## TbCuTe$_2$ (P3m1)
DFT-r2SCAN results
conduction-band effective mass: 0.52 m₀

## BSe (R$\bar{3}$m)
r²SCAN, without spin-orbit coupling, over all directions results
conduction-band effective mass: 0.37 m₀

## SrSiO$_3$ (P$\bar{1}$)
r²SCAN+rVV10 results
conduction-band effective mass: 0.49 m₀

## ZnIn2GeN4 (Pc)
r²SCAN, without spin-orbit coupling, over all directions results
conduction-band effective mass: 0.11 m₀

## Ga$_4$SnS$_4$ (Pa$\bar{3}$)
r²SCAN, without spin-orbit coupling, over all directions results
conduction-band effective mass: 0.28 m₀

## Tl$_2$PbBe$_2$F$_8$ (R$\bar{3}$m)
r²SCAN+rVV10 results
conduction-band effective mass: 1.13 m₀

## IrSbS (Pca2$_1$)
r²SCAN, without spin-orbit coupling, over all directions results
conduction-band effective mass: 0.68 m₀

## Y2O2(O2) (C2/m)
HSE06 with spin-orbit coupling where it matters, over all directions results
conduction-band effective mass: 1.14 m₀

## La$_3$YO$_6$ (R$\bar{3}$)
r²SCAN, without spin-orbit coupling, over all directions results
conduction-band effective mass: 0.63 m₀

## Cu$_2$Al$_2$Te$_3$S (C2)
r²SCAN+rVV10 results
conduction-band effective mass: 0.27 m₀

## Sr$_2$ZnTeO$_6$ (C2/m)
HSE06 with spin-orbit coupling where it matters, over all directions results
conduction-band effective mass: 0.35 m₀

## Bi$_2$Mg$_4$O$_9$ (P$\bar{3}$c1)
HSE06 with spin-orbit coupling where it matters, over all directions results
conduction-band effective mass: 0.36 m₀

## CdAl$_4$O$_7$ (C2/c)
DFT-r2SCAN results
conduction-band effective mass: 0.43 m₀

## Al(SO$_4$)F (P$\bar{1}$)
r²SCAN+rVV10 results
conduction-band effective mass: 0.54 m₀

## double perovskite Sr$_2$CoNbO$_6$ (Fm$\bar{3}$m)
r²SCAN+U, without spin-orbit coupling, over all directions results
conduction-band effective mass: 0.62 m₀

## MgZn2S3 (Cmc21)
DFT-r2SCAN results
conduction-band effective mass: 0.24 m₀

## CaInO$_2$Cl (C2/m)
r²SCAN+rVV10 results
conduction-band effective mass: 0.42 m₀

## Zn$_2$GaPN$_4$ (I$\bar{4}$)
HSE06 with spin-orbit coupling where it matters, over all directions results
conduction-band effective mass: 0.32 m₀

## cubic BaSnO$_3$
r²SCAN+rVV10 results
conduction-band effective mass: 0.21 m₀
experiment: BaSnO3 (cubic perovskite, Pm-3m): electron mass = 0.19 m_e (film, 1.6e+19 carriers per cm³, n-type, at or below this carrier density)

## Zn$_3$BeSe$_4$ (I$\bar{4}$2m)
r²SCAN, without spin-orbit coupling, over all directions results
conduction-band effective mass: 0.17 m₀

## CsHg(NO3)Br2 (P63/mmc)
r²SCAN+rVV10 results
conduction-band effective mass: 1.16 m₀

## SrO$_3$ (Aea2)
HSE06 with spin-orbit coupling where it matters, over all directions results
conduction-band effective mass: 1.17 m₀

## Mg2ZnS3 (Fdd2)
r²SCAN, without spin-orbit coupling, over all directions results
conduction-band effective mass: 0.27 m₀

## 6H-SiC
HSE06 with spin-orbit coupling where it matters, over all directions results
conduction-band effective mass: 0.49 m₀
experiment: electron mass = 0.61 m_e (6H)

## AgCuAl$_2$O$_4$ (P$\bar{6}$m2)
r²SCAN, without spin-orbit coupling, over all directions results
conduction-band effective mass: 0.88 m₀

## Ga$_4$GeS$_4$ (Pa$\bar{3}$)
r²SCAN, without spin-orbit coupling, over all directions results
conduction-band effective mass: 0.22 m₀

## Ba$_3$Hf$_2$O$_7$ (I4/mmm)
r²SCAN, without spin-orbit coupling, over all directions results
conduction-band effective mass: 0.66 m₀

## SrZnSe$_2$ (I$\bar{4}$2d)
r²SCAN+rVV10, without spin-orbit coupling, over all directions results
conduction-band effective mass: 0.21 m₀

## ZrVO$_4$ (P2/c)
r²SCAN+rVV10 results
conduction-band effective mass: 2.93 m₀

## Cd$_4$BeTe$_5$ (I$\bar{4}$)
r²SCAN, over all directions results
conduction-band effective mass: 0.13 m₀

## Ba3In2WO9 (P-3m1)
HSE06 with spin-orbit coupling where it matters, over all directions results
conduction-band effective mass: 2.93 m₀

## PtSi$_3$P$_2$ (P1), carriers: electrons
HSE06 with spin-orbit coupling where it matters, over all directions results
conduction-band effective mass: 0.26 m₀